{"formula": "CoMnYSi2", "sg": "I-4m2, no. 119", "xc": "r²SCAN", "bulk modulus [GPa]": 128}
{"formula": "TiCoB", "sg": "Pnma", "xc": "r²SCAN", "bulk modulus [GPa]": 242}